Calculated properties

HSE06 ΔSCF on r²SCAN+rVV10 geometries run on hydroxylated monoclinic HfO2 (-111) facet with 2.3 terminal OH and 2.3 μ-OH groups per nm², surface O atom (bonded to 3 Hf, and to Mo of the adsorbate; 1.5 Å below the adsorbate-free surface's top heavy atom) beside the adsorbed product of the step O-MoO2Cl* + H2O → O-MoO2(OH)* + HCl (earlier: MoO2Cl2 binds at O-H and loses Cl as HCl), coverage 0.76 per nm² (remark: its lab check passed, but had no case like this; the product may have lower forms) finished: O 1s BE (vs. E_vac of the adsorbate-free surface, one-point calibration to experiment) = 535.31 eV, oxygen 1s core-electron binding energy shift (ΔCEBE) from the same level in the substrate = 0.11 eV
r²SCAN ΔSCF on r²SCAN+rVV10 geometries run on hydroxylated α-Al2O3(0001), with 15.3 bridging OH per nm², surface O atom (bonded to H and Al, and to Sn of the adsorbate; donating an H bond to O; 0.7 Å above the adsorbate-free surface's top heavy atom) beside intact adsorbed SnF4, coverage 0.73 per nm² (remark: its lab check passed, but had no case like this; at best metastable, as a reacted form is lower; a bond of the surface opens) finished: O 1s BE (vs. E_vac of the adsorbate-free surface, one-point calibration to experiment) = 535.93 eV, oxygen 1s core-electron binding energy shift (ΔCEBE) from the same level in the substrate = 1.69 eV, initial-state term of ΔE_B(O 1s) relative to the substrate line = 1.24 eV, relaxation contribution to the O 1s chemical shift with respect to the substrate peak = 0.45 eV
HSE06 ΔSCF on r²SCAN+rVV10 geometries run on α-cristobalite SiO2(101) surface with 2.4 OSi(CH3)3 and 2.4 OH groups per nm², surface O atom (bonded to H and Si, and to Al of the adsorbate; 3.4 Å below the adsorbate-free surface's top heavy atom) beside intact adsorbed AlMe3, coverage 0.61 per nm² (remark: its lab check passed, but had no case like this; one of several forms of this termination) finished: O 1s BE (vs. E_vac of the adsorbate-free surface, one-point calibration to experiment) = 538.84 eV, oxygen 1s core-electron binding energy shift (ΔCEBE) from the same level in the substrate = 1.61 eV
RPBE ΔSCF on r²SCAN+rVV10 geometries run on Ru(0001)-(2×2) with 0.25 ML of O in hcp sites, O atom (bonded to H and C, and to Ru of the surface; donating an H bond to O) of intact adsorbed iPrOH, coverage 0.99 per nm² finished: O 1s core-electron binding energy (CEBE) from E_F on a scale anchored to one measured line = 532.95 eV
PBEsol ΔSCF on r²SCAN+rVV10 geometries run on amorphous InGaZnO4 surface with OH at an areal density of 6.9 nm⁻², O atom (in ClMoO2; bonded to Mo; accepting an H bond from O; one of 2 alike) of the adsorbed product of the step O-H* + MoO2Cl2 → O-MoO2Cl* + HCl, coverage 0.86 per nm² (remark: its lab check passed, but had no case like this; one small patch, and a learned potential made the glass; the surface is metastable, as it has a lower form; the product may have lower forms; less sure, as electrons probably drifted into a level that the hole pulls down) finished: O 1s BE (vs. E_vac of the adsorbate-free surface, one-point calibration to experiment) = 535.91 eV, oxygen 1s core-electron binding energy shift (ΔCEBE) from the same level in the substrate = 1.26 eV